## rhombohedral In2Ga2AlP5(11-20) surface (R3m, no. 160), 4.0-Å-thick slab
PET-OMAD-S (machine-learned potential) results
specific surface energy: 0.65 J/m^2

## pyrite-type gold diantimonide(001) surface, 6.7-Å-thick slab
DFT (PBE) results
remark: doubtful: it includes the strain energy of another functional's geometry
specific surface energy: 0.54 J/m^2

## orthorhombic Ga2AlSbAs2(100) surface (Imm2, no. 44), 4.1-Å-thick slab
PET-OMat-S (machine-learned potential) results
specific surface energy: 0.45 J/m^2

## L12 Fe3Ge(111) surface, 8.3-Å-thick slab
PET-OMat-S (machine-learned potential) results
specific surface energy: 1.60 J/m^2

## rhombohedral KNaI2(11-20) surface (R-3m, no. 166), 7.1-Å-thick slab
DFT (PBEsol) results
specific surface energy: 0.20 J/m^2

## orthorhombic PdNiSi2(100) surface (Pmn2_1, no. 31), 8.5-Å-thick slab
DFT (PBEsol) results
specific surface energy: 1.81 J/m^2

## trigonal Ti2CrN3(10-10) surface (P-3m1, no. 164), 10.3-Å-thick slab
MACE-MPA-0 (machine-learned potential) results
specific surface energy: 2.44 J/m^2

## beta-silicon nitride(0001) surface, 7.3-Å-thick slab
PET-OMAD-S (machine-learned potential) results
specific surface energy: 2.83 J/m^2
observed: Si3N4 (phase not stated): mean surface energy 1.8 J/m² (powder, clean, not oxidised)

## cubic boron nitride(110) surface, 10.3-Å-thick slab
DFT-LDA results
remark: doubtful: it includes the strain energy of another functional's geometry
specific surface energy: 3.41 J/m^2

## anti-CdCl2-type cesium oxide(11-20) surface, 10.3-Å-thick slab
DFT (PBE) results
remark: doubtful: it includes the strain energy of another functional's geometry
specific surface energy: 0.16 J/m^2

## B1 zinc oxide(110) surface, 9.1-Å-thick slab
DFT (PBE) results
remark: doubtful: it includes the strain energy of another functional's geometry
specific surface energy: 1.37 J/m^2

## tetragonal ZrCuSiP(100) surface (P4/nmm, no. 129), 5.3-Å-thick slab
DFT (PBEsol) results
specific surface energy: 2.11 J/m^2

## cubic iron (Fe) (Fm-3m, no. 225), (111) surface, 5.9-Å-thick slab
DFT (PBE) results
remark: doubtful
specific surface energy: 2.66 J/m^2
observed: Fe (phase not stated): mean surface energy 2.1 J/m² (generally measured just below melting point)

## orthorhombic Ga3As2Sb(010) surface (Imm2, no. 44), 18.5-Å-thick slab
PET-OMAD-S (machine-learned potential) results
specific surface energy: 0.65 J/m^2

## hexagonal Pd3Zn(0001) surface (P6_3/mmc, no. 194), 6.8-Å-thick slab
DFT (PBE) results
specific surface energy: 1.25 J/m^2

## TaWMo3 (Cm), (010) surface, 8.9 Å film
EAM (force field) results
specific surface energy: 2.24 J/m^2

## orthorhombic TiTaSi4(010) surface (Amm2, no. 38), 5.3-Å-thick slab
r²SCAN+SOC results
remark: doubtful: it includes the strain energy of another functional's geometry
specific surface energy: 2.03 J/m^2

## rhombohedral HgZnSe2(11-20) surface (R3m, no. 160), 8.5-Å-thick slab
Stillinger-Weber (force field) results
specific surface energy: 0.69 J/m^2

## orthorhombic CoNiCu2(110) surface (Pmmm, no. 47), 8.1-Å-thick slab
MACE-MPA-0 (machine-learned potential) results
specific surface energy: 1.58 J/m^2

## trigonal CdHgTe2(11-20) surface (P3m1, no. 156), 4.6-Å-thick slab
PET-OMat-S (machine-learned potential) results
specific surface energy: 0.10 J/m^2

## MoFe (Cmme), (010) surface, 4.2 Å film
DFT (PBEsol) results
specific surface energy: 2.78 J/m^2

## trigonal Cd2SeTe(11-20) surface (P3m1, no. 156), 4.4-Å-thick slab
DFT-LDA results
specific surface energy: 0.31 J/m^2

## scheelite calcium tungstate(001) surface, 11.5-Å-thick slab
DFT (PBE) results
specific surface energy: 0.41 J/m^2

## WZ aluminum arsenide(10-10) surface, 13.9-Å-thick slab
DFT-LDA results
remark: doubtful: it includes the strain energy of another functional's geometry
specific surface energy: 0.81 J/m^2